Calculated properties

Crystal, Symmetry, System, Method, Atomic volume [Å³ per atom]
Zr2Pt3Al, R-3m, -, AM05, 16.7
Cd₆S₅Se, "P3̄m1, trigonal", -, MACE-MPA-0 (machine-learned potential), 21.3
Be₂CdHgSe₄, "I4̄, tetragonal", -, DFT-PBEsol, 21.8
Ti₃Ir₂Pt, "P4/mmm, tetragonal", -1.2% biaxial strain in the (001) plane, DFT-HSE06, 14.7